DFT results

Crystal  System  Functional  Remark  Result
indium(III) phosphide  In on the P site (InP), charge 0, spin 1, about C3v symmetry, nucleus: In with 4 In at 2.65 to 2.79 Å, part of the defect and with the most spin  DD-PBE0 on HSE06 geometries  the isotropic part lacks core polarization  isotropic ¹¹⁵In hyperfine coupling a -148 MHz; axial ¹¹⁵In hyperfine coupling b (A∥ = a + 2b) -68.7 MHz
α-cristobalite SiO2(101) with 4.9 single silanols per nm²  etch step H(g) → H (on the site's own Si), with the surface's Si-C parted (the first reaction of H• near the Si-O back bond of (*CH2)2(*O)SiF; CH2 in place of two of the site's O neighbours), 1.63 nm² cell  transition-state theory on r2SCAN+rVV10  this method missed its lab check on barriers; another bond may react more easily; semilocal DFT tends to lower or remove radicals' barriers  log10 of the rate of crossing the barrier in s⁻¹ (from the gas at 1 Torr, per free site, 25 °C) -6.1; log10 of the rate of crossing the barrier in s⁻¹ (from the gas at 1 Torr, per free site, 250 °C) -1.5; log10 of the rate of crossing the barrier in s⁻¹ (from the gas at 1 Torr, per free site, 600 °C) 1.0; log10 of the rate constant of crossing the barrier in s⁻¹ (from the adsorbed state, 25 °C) -1.2
isolated Mo adatom on strained Pt(111) (in-plane ε<sub>xx</sub> = ε<sub>yy</sub> = −3%)  -  PBEsol  not checked against measurements; functionals disagree on its spin  hopping diffusion barrier in the easiest direction 0.141 eV
the gas-phase dissociative ionization e⁻ + S(NEt2)2 → S(NEt2) + NEt2⁺ (rearranged) + 2 e⁻  -  PBE0-D3(BJ)//ωB97X-D3(BJ)  not checked against measurements  thermochemical threshold energy at 0 K 7.03 eV
V_O + N near the interface of amorphous HfO<sub>2</sub> on single-layer MoS<sub>2</sub>  d<sub>int</sub> = 1.1 Å (in a-HfO<sub>2</sub>, from interface #1)  HISS  one site in one model; shallow levels aren't counted; the defect moves or rebonds away from this site; a stable charge may be missing; a more oxidized form may be more stable  stable charge with the Fermi level at the VBM of monolayer MoS2 3 e; stable charge with the Fermi level at the CBM of monolayer MoS2 1 e
decomposition of surface-bound NH<sub>3</sub> to surface-bound NH<sub>2</sub> and H on Mo(321) with 7.2 coadsorbed Cl atoms per nm²  slab cell with a surface area of 1.11 nm²  r2SCAN+rVV10//rev-vdW-DF2  the same calculation in rev-vdW-DF2 missed its lab check on clean surfaces' barriers; any barrier to entering the layer is left out  energy of the transition state relative to the gas-phase reactant -0.27 eV
β-Si<sub>3</sub>N<sub>4</sub>(0001) surface terminated with 6.0 NH<sub>2</sub> and 6.0 NH per nm²  band of the scissor of NH2 bonded to Si (one mode per cell) at the reacting site before the step N-H* + B2H6 → N-B2H5* + H2, 1.5 nm² per periodic cell  rev-vdW-DF2  not checked against measurements  infrared intensity (per cell, field normal to the surface) 28 km/mol
surface step AlH(CH<sub>3</sub>O)* → AlH* + CH<sub>3</sub>O* on Al-terminated ZrAl<sub>3</sub>(110) with the D0₂₃ structure  -  harmonic transition-state theory on r2SCAN+rVV10//rev-vdW-DF2  the same calculation in rev-vdW-DF2 missed its lab check on barriers  log10 of the forward rate constant in s⁻¹ (200 °C) 5.9; log10 of the forward rate constant in s⁻¹ (300 °C) 7.0; log10 of the forward rate constant in s⁻¹ (400 °C) 7.8; log10 of the backward rate constant in s⁻¹ (300 °C, per site at unit coverages) 7.5